According to RPBE on r²SCAN+rVV10 geometries, one Zr atom on free-standing pristine monolayer InSe (remark: the same calculation in r2SCAN+rVV10 missed its lab check; may not be converged; the highest hop lies on one face, not in the crossing) has an E$_{TS}$ − E$_{free}$ atom for penetration through the sheet of -1.84 eV.